## ordered In0.6Ga0.4P0.2As0.8 [No. 44]
PET-OMat-S (machine-learned potential) results
incompressibility: 54 GPa

## La3Bi6Sb2As [No. 12]
r²SCAN results
incompressibility: 56 GPa

## YPd7 [No. 225]
GFN1-xTB (tight binding) results
incompressibility: 126 GPa

## ordered LiBa0.5Ca0.5Sb0.5As0.5 [No. 12]
MACE-MPA-0 (machine-learned potential) results
incompressibility: 37 GPa

## NaCuS [No. 194]
HSE06 results
incompressibility: 48 GPa

## YLu3B4 [No. 8]
PET-OMAD-S (machine-learned potential) results
incompressibility: 86 GPa

## BaLaSn2Ge2 [No. 164]
PET-OMat-S (machine-learned potential) results
incompressibility: 42 GPa

## NbB4 [No. 194]
r²SCAN results
incompressibility: 254 GPa

## Sn2Ge4SeTe5 [No. 156]
r²SCAN results
incompressibility: 30 GPa

## MgZn2Se3 [P-3m1]
MACE-MPA-0 (machine-learned potential) results
incompressibility: 68 GPa

## KLi2F3 [Immm]
PBEsol results
incompressibility: 51 GPa

## MgNbCo2 [No. 123]
PBEsol results
incompressibility: 126 GPa